Simulation summary

crystal; space group; case; method; remark; result; experiment
Nb2CrFe3; P63/mmc; +2.4% uniaxial strain along [0001], other dimensions held; PET-OMat-S (machine-learned potential); -; "energy relative to the unstrained cell 5.065 meV/atom; uniaxial stress, positive in tension 4.864 GPa"; -
rubidium cobalt bismuth chloride RbCoBiCl6; P312; AFM, alternating (10-11) planes; HSE06; -; net magnetic moment 0.00 μB per atom; -
C5H8F4N2O; C2/c; under biaxial strain of -0.75% in the (001) plane; HSE06+D3(BJ); -; theoretical smallest direct gap 6.440 eV; -
intermetallic Nb4Ru5Pt; C2/m; -; r2SCAN; -; "lattice constant a 14.40 Å; lattice constant b 4.170 Å; lattice constant c 5.473 Å; density 11.47 g/cm³; mean distance to the nearest neighbour 2.638 Å; β of the conventional cell 109.1 °"; -
C20H20AsF6O4S12; P-1; at 2 GPa; rVV10; -; "longest distance from H to its first shell of neighbours 1.100 Å; change in volume -8.927 %"; -
cubic CdSe; F-43m; +2.25% strain along [111], no Poisson relaxation; GLLB-SC; -; theoretical band gap 1.26 eV; unstrained CdSe (zincblende, F-43m): band gap 1.7 eV (300 K)
intermetallic LuPt5; P6/mmm; -; r2SCAN; -; formation energy -0.67 eV per atom; -
ordered NbReS3.5Te0.5; Pm; +1% strain applied along the [010] axis; HLE17; doubtful: the gap is so narrow that the bands may be inverted; hole mass (harmonic mean over directions) 1.633 m_e; -